Simulation summary

| compound | symmetry | method | calculated maximum bandgap in the neighbourhood of the Fermi energy [eV] | calculated energy separation between the highest filled and lowest empty states [eV] |
|---|---|---|---|---|
| Rb3KZn2Sn2 | Pm | PBEsol | 0.370 | 0.370 |